Within PBEsol, the band of the C-C stretch of CH bonded to two C and Ru (mixed with the bend of CH bonded to two C and Ru; the higher in wavenumber of 2 such; 2 modes per cell) at the reacting site before the step O-Ru(C5H5)* + H2O + H2O → O-Ru(OH)* + CpH + H2O (earlier: RuCp2 binds at O-H and loses Cp as CpH) on OH-terminated α-cristobalite SiO<sub>2</sub>(101) with 4.9 single Si-OH groups per nm² (slab model with a cell area of 1.6 nm²) (remark: such values missed their lab check in r2SCAN+rVV10) is found to have a harmonic vibrational frequency (intensity-weighted average) of 1352 cm⁻¹. a single N-for-O substitution in amorphous-phase InGaZnO<sub>4</sub> (O site with initial bond lengths O–Ga = 1.88 and 1.96 Å, O–Zn = 2.08 Å, O–In = 2.28 Å) was studied in r2SCAN (remark: a learned potential made the glass; not checked against measurements, and a related check on crystals missed; the RPA puts such levels lower in energy; one site in one model; includes a lasting rearrangement of the glass), where its (+/-) defect level below the bottom of the conduction band equals 0.48 eV. Within PBEsol on HSE06 geometries, F on O's site next to La on Hf's site in HfZrO4 (Pc) (polar orthorhombic phase, Hf and Zr in alternate (001) planes, charge +1, spin 1/2, on the O site with 1 Hf and 2 Zr at a mean 2.11 Å, about C1 symmetry, nucleus: Zr with 7 O at 2.01 to 2.35 Å, 2.11 Å from the atom with the most spin) (remark: a lower, rearranged state exists; the isotropic part is numerically unsure by about 3 MHz; the isotropic part lacks core polarization) is found to have an a<sub>iso</sub>(⁹¹Zr) of 9.49 MHz. Within HSE06 ΔSCF on r2SCAN+rVV10 geometries, an S atom (bonded to H and C, and to Si of the surface) of intact adsorbed EtSH on bare 4H-SiC(11-20) (coverage 0.93 per nm²) (remark: its lab check passed, but had no case like this; at best metastable, as a reacted form is lower) is found to have a binding energy E<sub>b</sub> of the sulfur 2p3/2 level with respect to the vacuum level of the surface without adsorbates (calibrated to one measured line) of 169.82 eV. One He atom in amorphous In2O3 (at one cell's bottleneck, in a ring of 3 In and 3 O atoms, centred 1.84 Å from the nearest atom of the undisturbed glass, closest contact He to O 1.99 Å, at the transition state) was studied in r2SCAN+rVV10 (remark: a learned potential made the glass; bonds of the glass change), where its Bader charge on He equals -0.05 e, its largest single-atom displacement of the glass network equals 0.45 Å and its distortion energy of the glass matrix equals 0.40 eV. cyclo[C(CH<sub>3</sub>)(SiH<sub>3</sub>)CHCHCHCH]* → cyclo[C(CH<sub>3</sub>)(SiH<sub>2</sub>)CHCHCHCH]* + H* on the Si-terminated ZrSi<sub>2</sub>(021) surface (axes c < a < b) was studied in rev-vdW-DF2 (remark: not checked against measurements), where its reaction energy for separately adsorbed reactants and products equals -0.88 eV. Within harmonic transition-state theory on rev-vdW-DF2, the reaction between the adsorbates Al(CH<sub>3</sub>CH(CH<sub>2</sub>)CH<sub>3</sub>) and H that leaves one Al adatom and surface-bound CH<sub>3</sub>CH(CH<sub>3</sub>)CH<sub>3</sub> on RuAl(110) terminated by aluminum and ruthenium (remark: this method missed its lab check on barriers) is found to have a log10 k<sub>fwd</sub> (s⁻¹ per site, unit coverages) at 200 °C of -4.6, a log10 k<sub>fwd</sub> (s⁻¹ per site, unit coverages) at 300 °C of -1.5, a log10 k<sub>fwd</sub> (s⁻¹ per site, unit coverages) at 400 °C of 0.7 and a log10 of the reverse reaction rate per site in s⁻¹ at unit coverages and 300 °C of 1.1. A complex of sodium replacing zinc and lithium replacing zinc in zincite (zinc oxide) (charge -1, spin 1/2, about C1 symmetry, nucleus: Zn with 4 O at 1.95 to 1.99 Å, 1.99 Å from the atom with the most spin) was studied in PBEsol on HSE06 geometries, where its ⁶⁷Zn electric quadrupole coupling e²qQ/h equals 8.89 MHz and its Voronoi atomic spin population ρ equals 0.014 electrons. Within rev-vdW-DF2, WCl5 adsorbed on Si-terminated tetragonal WSi2(112) precovered with 5.6 I per nm² (1.24 nm² cell) (remark: the layer has a lower arrangement that the search missed; may include a further rebuilding of the surface; a rough estimate, and no saddle; the path's top lies elsewhere) is found to have a penetration energy of the molecule through the preadsorbed layer vs. gas phase of 0.50 eV. (Zn, Sn)-codoped GaN in the rocksalt structure (16.7% and 16.7% of cation sites, respectively) (fully relaxed, single Ga<sub>32</sub>Zn<sub>8</sub>Sn<sub>8</sub>N<sub>48</sub> SQS) was studied in r2SCAN+rVV10, where its effective coordination of Ga atoms equals 5.7, its mean bond length of gallium atoms equals 2.115 Å, its effective coordination of Sn atoms equals 6.0, its mean bond length of tin atoms equals 2.168 Å, its effective coordination of Zn atoms equals 5.7 and its mean bond length of zinc atoms equals 2.203 Å. AlHF2 adsorbed on Pt(111) was studied in rev-vdW-DF2 (remark: this method missed its lab check on binding energies), where its ΔG of adsorption at 200 °C and a pressure of 10 Pa, harmonic adsorbate model equals 0.25 eV, its ΔG of adsorption at 300 °C and a pressure of 10 Pa, harmonic adsorbate model equals 0.48 eV and its ΔG of adsorption at 400 °C and a pressure of 10 Pa, harmonic adsorbate model equals 0.71 eV. Within LAK on r2SCAN geometries, a Zn atom (bonded to 4 O; to 5 O without the defect; 2.42 Å from the defect) at an O vacancy (charge +2; the missing O was bonded to 1 In, 1 Ga and 1 Zn; nearest metals In at 2.2 Å, Ga at 2.3 Å, Zn at 2.4 Å, Zn at 3.2 Å and Zn at 3.3 Å) in amorphous multicomponent oxide with In, Ga and Zn cations in a mole ratio of 1:1:2 (remark: such values missed their lab check; a learned potential made the glass) is found to have a ⁶⁷Zn quadrupole coupling constant (C_Q) of 19.9 MHz. Zn-W co-doped m-Hf<sub>0.5</sub>Zr<sub>0.5</sub>O<sub>2</sub> (P21/c), 3.12 cat% Zn and 3.12 cat% W (fully relaxed, single Hf<sub>15</sub>Zr<sub>15</sub>ZnWO<sub>64</sub> SQS) was studied in r2SCAN+rVV10, where its mass density equals 8.015 g cm⁻³ and its effective IR-active phonon frequency equals 341 cm⁻¹. Within DD-r2SCAN, a complex of hydrogen at an interstitial site and selenium at a substitutional site in diamond cubic silicon (Fd-3m) (most stable geometry for each charge state) is found to have an isotropic elastic dipole in charge state 0 (positive for lattice expansion) of 5.3 eV. An O atom (bonded to 4 In; 2.66 Å from the defect) at an O vacancy holding one H (charge +1; as H on metal; the missing O was bonded to 3 In; nearest metals In at 2.1 Å, In at 2.2 Å, In at 2.5 Å, Zn at 3.1 Å and Zn at 3.1 Å) in amorphous indium zinc oxide with an atomic In:Zn ratio of 2:1 was studied in HSE06 on r2SCAN geometries (remark: such values missed their lab check; a learned potential made the glass), where its ¹⁷O QCC (C_Q) equals 1.40 MHz. An O atom (bonded to 1 In, 1 Ga and 2 Zn; 3.05 Å from the defect) at an O vacancy (charge +2; the missing O was bonded to 1 In and 2 Ga; nearest metals In at 2.2 Å, Ga at 2.4 Å, Ga at 2.8 Å, Ga at 2.9 Å and Zn at 3.0 Å) in amorphous multicomponent oxide with In, Ga and Zn cations in a mole ratio of 1:3:2 was studied in r2SCAN (remark: such values missed their lab check; a learned potential made the glass), where its ¹⁷O QCC (C_Q) equals 1.98 MHz and its quadrupolar asymmetry equals 0.62. Lead replacing aluminum in Al<sub>7</sub>ScN<sub>8</sub> (Cm) (ordered alloy, Wyckoff position 2a, coordinated by 4 N at an average distance of 1.91 Å) was studied in DD-RSH-CAM (remark: spin-orbit coupling matters here, and is left out; this method missed its lab check), where its (+/0) defect level above the top of the valence band equals 3.72 eV, its (+/0) defect level below the bottom of the conduction band equals 2.28 eV, its (0/-) defect level above the top of the valence band equals 3.97 eV and its (0/-) defect level below the bottom of the conduction band equals 2.03 eV. Within LAK on r2SCAN geometries, an O atom (bonded to 2 Ga and 1 Zn at 1.82 to 2.00 Å) in amorphous gallium zinc oxide with an atomic Ga:Zn ratio of 2:1 (defect-free quenched configuration #6) (remark: such values missed their lab check; a learned potential made the glass) is found to have a ¹⁷O QCC (C_Q) of 5.06 MHz. Carbon replacing tellurium in zinc telluride (F-43m) (N<sub>defect</sub> = 1e20 cm^-3, charge state -2, free-carrier scattering omitted) was studied in PBEsol (partly with r2SCAN force constants) + T-matrix and Boltzmann transport (remark: the same calculation in r2SCAN missed its lab check on dopants that give free carriers), where its lattice thermal conductivity κ<sub>L</sub> at 300 K in the mass-only approximation for defect scattering equals 17.0 W/(m·K). the aqueous oxidation of the Si-Sb bond of SiH2(OH)-SbH2 (a cluster model of antimony-doped silicon) by peracetic acid with HF (3 more explicit waters, c(etchant) = 1 mol/L, etchant preassembled, oxidation in one step) was studied in ωB97M-V/SMD//B3LYP-D4 (remark: this method missed its lab check; the change with temperature is unreliable), where its Gibbs free energy barrier at 80 °C (largest rise from the reactants or any preceding minimum) equals 87.5 kJ/mol and its log₁₀(k<sub>TST</sub>/s⁻¹) per bond (80 °C, [preassociated etchant] = 1 M) equals -0.1. the Zr–N bond-breaking step in wet etching of surface-oxidized zirconium nitride by aqueous H<sub>2</sub>O<sub>2</sub> (ZrF<sub>3</sub>-NHZr(OH)<sub>3</sub> cluster, no O–O scission) (3 added explicit waters, c(etchant) = 1 mol/L, via initial addition of the new group to the metal) was studied in LC-ωPBE-D3(BJ)/SMD//B3LYP-D4 (remark: this method missed its lab check; the metal has fewer neighbors than in many solids, so may react far more easily than its film; the metal may hold too few waters; ωB97M-V's barriers on metals are below measured ones; forms with a further bridge, which can be much lower, were left out), where its Gibbs free energy barrier at 25 °C (largest rise from the reactants or any preceding minimum) equals 68.6 kJ/mol and its lg(k/s⁻¹) per bond from Eyring theory at 25 °C and c(etchant) = 1 mol/L equals 0.8. Within HSE06-D3(BJ)//r2SCAN+rVV10, the etch step *Hf + *OH + HF(g) + NH3(g) → *Hf-F + H2O(g) + NH3(g) (HF turning OH into H2O, with NH3 as the proton's relay) on hydroxylated monoclinic HfO<sub>2</sub>(001), with 7.6 bridging OH per nm² (in-plane supercell area: 1.06 nm2) (remark: not checked against measurements; the product is barely a minimum) is found to have a reaction energy to the adsorbed products, referenced to the separated reactants, excluding desorption of -1.54 eV. the reaction HfHCpN* → HfCpN* + H* on Hf/N-terminated HfN(100) was studied in rev-vdW-DF2 (remark: this method puts whole depositions too far uphill), where its reaction energy for separately adsorbed reactants and products equals 0.89 eV. Within RPBE//rev-vdW-DF2, the reaction HCl* → Cl* + H* on Al-terminated Al<sub>3</sub>Ta(110) precovered with 9.3 C per nm² (periodic surface cell of 1.4 square nanometres) (remark: the surface itself rearranges; an adsorbed state may be short-lived; the layer has a lower arrangement that the search missed; the barrier may be far too high, as the path may not begin at the reactant's lowest pose; the layer rearranges into a higher form than its reference, and a lower one may exist; the search may have missed a lower arrangement of the layer; may include a further rebuilding of the surface) is found to have an activation barrier relative to the adsorbed reactant of 0.51 eV.